Simulation summary

| compound | case | functional | remark | result |
|---|---|---|---|---|
| H-terminated Si(111) (one H per surface Si atom) | band of the antisymmetric deformation of CH3 bonded to N (mixed with the umbrella of CH3 bonded to N; the lower in wavenumber of 2 such; 3 modes per cell) at the reacting site after the step Si-H* + Hf(NEtMe)4 → Si-Hf(NEtMe)3* + HNEtMe, simulation cell of 1.2 nm² | r²SCAN+rVV10 | the product may have lower forms | band composition (share of the assigned motion) 67 % |
| 82-degree asymmetric boundary joining the (2 -1 -3) and (-3 1 -16) faces of two Os2Al3-type Ru2Al3 grains | - | r2SCAN | - | excess volume per unit interface area 0.34 angstrom; min. Al-Al interatomic distance, d_min 2.41 angstrom; minimum Al–Ru separation 2.31 angstrom; min. Ru-Ru interatomic distance, d_min 2.67 angstrom |
| the aqueous cleavage of the Si-N bond of Si(NH2)3-N(SiH3)2 (a cluster model of silicon nitride) by H3PO4 | 3 further explicit waters, etchant at 1 mol/L, associative path | PBE0-D3(BJ)/SMD//B3LYP-D4 | this method missed its lab check; probably overstates the barrier, as another protonated group would leave first; ωB97M-V's Si-N barriers are far below those from measured etch rates | Gibbs free energy barrier at 25 °C (largest rise from the reactants or any preceding minimum) 64.1 kJ/mol; base-10 logarithm of the per-bond Eyring rate in s⁻¹ at 25 °C and an etchant concentration of 1 mol L⁻¹ 1.6 |
| reaction RuF3(NH2)⁺(g) → RuF3⁺(g) + NH2(g) | - | ωB97M-V//ωB97X-D3(BJ) | not checked against measurements; a ground state's spin is unsure | 0 K dissociation energy 3.35 eV |
| reaction Al(Cp)* → Al* + (Cp)* on Al/Ni-terminated NiAl(110) | - | harmonic transition-state theory on r²SCAN+rVV10//rev-vdW-DF2 | the same calculation in rev-vdW-DF2 missed its lab check on barriers | log10 of the forward rate constant in s⁻¹ at 200 °C -7.0; log10 of the forward rate constant in s⁻¹ at 300 °C -3.6; log10 of the forward rate constant in s⁻¹ at 400 °C -1.2; log10 of the backward rate constant in site⁻¹ s⁻¹ at 300 °C and unit coverages 8.1; log10 of the reactive sticking probability at 300 °C 0.0 |
| reaction ReOCl2⁺(g) → ReOCl(g) + Cl⁺(g) | - | ωB97M-V//ωB97X-D3(BJ) | not checked against measurements; a ground state's spin is unsure | 0 K dissociation energy 8.11 eV |
| amorphous phase of In-Ga-Zn-O with 2:1:1 cation stoichiometry | In atom (with a share of the trapped electrons; neighbours O at 2.23, 2.23, 2.23 and 2.25 Å; nearest metal Zn at 2.68 Å; 2.15 Å from the defect) at an O vacancy holding one H (charge -1; as H on metal; the missing O was bonded to 2 In and 2 Zn; nearest metals Zn at 1.5 Å, In at 2.1 Å, In at 2.2 Å, Zn at 2.4 Å and In at 3.4 Å) | r2SCAN | such values missed their lab check, which had only other elements; a learned potential made the glass; it may ionize in a larger cell; metals trap two of the electrons, and in HSE06 such forms are almost never as stable as charge +1 | ¹¹⁵In NMR quadrupolar coupling parameter C_Q 323 MHz; EFG asymmetry parameter η 0.70 |
| pristine W(110) | MoCl5 adsorbed on a full inhibitor layer of isopropanol (bound by iPrOH → C3H7O* + ½ H2; 4.0 per nm²), at a gas pressure of 10 Pa, in a 1.48 nm² simulation cell | transition-state theory on rev-vdW-DF2//r²SCAN+rVV10 | not checked against measurements; the inhibitors move aside, over an unknown barrier; with estimated vibrations | log10 of the fractional coverage of physisorbed or chemisorbed intact molecules in equilibrium with the gas at 400 °C, not counting reactions 0.0 |
| fcc-Ir(111)/bcc-W(110) (2 ML)/fcc-Ir(111) junction | written from the bottom layer up, lattice-matched with 15:14:15 surface cells, strains up to 1.8%, close-packed rows misoriented by 11° at the lower interface and 11° at the upper, upper lead a twin of the lower | r2SCAN | this method missed its lab check; an idealized interface | work of adhesion between the W and the upper Ir 5.51 J/m² |
| gas-phase dissociative electron attachment e⁻ + AlH2Et → AlH2 + C2H5⁻ | - | CCSD(T)//ωB97X-D3(BJ) | not checked against measurements | thermodynamic threshold (T = 0 K) 3.48 eV |
| gas-phase reaction Hf(NEt2)4 → HfH(NEt2)3 + EtN=CHMe | - | ωB97M(2)//PBE0-D3(BJ) | not checked against measurements | ΔH^‡(298 K), single step 165.6 kJ/mol |
| rocksalt AlN co-doped with 8.33% Zn on the cation sublattice and 8.33% O on the anion sublattice | zero stress, one Al44Zn4N44O4 special quasirandom structure (SQS) | r²SCAN+rVV10 | - | mean net Bader charge of Al 2.55 e; mean net Bader charge of Zn 1.23 e; mean net Bader charge of N -2.50 e; mean net Bader charge of O -1.73 e |
| IrI dissociation step (IrI* → Ir* + I*) on IrSi(011) with Si termination in the b < a < c setting | - | optB88-vdW//rev-vdW-DF2 | the same calculation in rev-vdW-DF2 missed its lab check; the top lies below the separated reactants or products | energy barrier for the surface reaction from the adsorbed initial state 0.50 eV |
| gaseous B(CF3)2 | name: bis(trifluoromethyl)boron | binary-encounter-Bethe (BEB) theory on Hartree-Fock orbitals with an ωB97M-V threshold | not checked against measurements | total electron ionization cross section at 100 eV 9.50 Å²; total electron ionization cross section at 200 eV 8.96 Å²; total electron ionization cross section at 500 eV 6.04 Å²; total electron ionization cross section at 1000 eV 3.88 Å² |
| perovskite polymorph of BaTiO3 | (110) film at -2% biaxial strain, space group Amm2 | r²SCAN+rVV10 | not checked against measurements | relative contribution of O orbitals to the VB edge 0.99; normalised weight w_Ti at the conduction band edge 0.93; normalised weight w_O at the conduction band edge 0.06 |
| first transition state in the aqueous cleavage of the Si-H bond of Si(OSiH3)3-H (a cluster model of silicon's native oxide) by F⁻ | 3 further explicit waters, etchant at 1 mol/L, associative path; at this point: Si-F forms | B3LYP-D4/C-PCM | - | Si-H bond distance (bond to the leaving group) 1.465 angstrom; unsigned wavenumber of the imaginary mode 82 cm-1; incipient Si–F bond length 2.158 angstrom; angle θ between the incipient bond and the bond to the leaving group (LG) 78 ° |